Compound	Symmetry	System	Method	E_vac − E_VBM [eV]
TiRhAs	#216	(110) slab, 10.3 Å film	r2SCAN	4.1
Ge	P43212	(100) surface, 14.8 Å film, hydrogen-capped	PBEsol	4.9